First-principles data

| formula | case | method | remark | free-surface segregation energy from a substitutional site in bulk CoSi2 (negative if bound) (solute on the CoSi2 fracture surface) [eV] |
|---|---|---|---|---|
| B replacing Si at the coincidence-lattice interface between Si-terminated CoSi2(111) and Ta-terminated TaN(0001) in the WC structure | one solute atom per 0.86 nm², with TaN strained -2.2% and -2.2% to fit a 7:12 surface-cell match at 10.9° rotation | r2SCAN | not checked against measurements; an idealized interface, with no sites tried inside the TaN; the conductor would break within itself first | -0.73 |